With r²SCAN with a full core hole, we obtain for a random O atom in amorphous In-Ga-Zn oxide (In:Ga:Zn = 2:1:3) (defect-free) (remark: such values missed their lab check; a learned potential made the glass) a 5-site average of the K-shell photoabsorption threshold Eth of O in a coordination environment of 2 In, 1 Ga and 1 Zn (0.25 Mb crossing, 1 eV smearing, calibrated to the experimental ZnO peak position) of 532.16 eV, a mean O K-edge absorption threshold energy over the 8 sites coordinated to 2 In and 2 Zn (defined at 0.25 Mb, 1 eV broadening, energy axis calibrated on the measured ZnO peak) of 531.71 eV, a mean O K-edge absorption threshold energy over the 6 sites coordinated to 3 In and 1 Zn (defined at 0.25 Mb, 1 eV broadening, energy axis calibrated on the measured ZnO peak) of 531.72 eV, a 4-site average of the K-shell photoabsorption threshold Eth of O in a coordination environment of 1 In, 1 Ga and 1 Zn (0.25 Mb crossing, 1 eV smearing, calibrated to the experimental ZnO peak position) of 531.94 eV, a 11-site average of the K-shell photoabsorption threshold Eth of O in a coordination environment of 1 In, 1 Ga and 2 Zn (0.25 Mb crossing, 1 eV smearing, calibrated to the experimental ZnO peak position) of 532.40 eV and a mean O K-edge absorption threshold energy over the 4 sites coordinated to 1 In and 3 Zn (defined at 0.25 Mb, 1 eV broadening, energy axis calibrated on the measured ZnO peak) of 531.90 eV.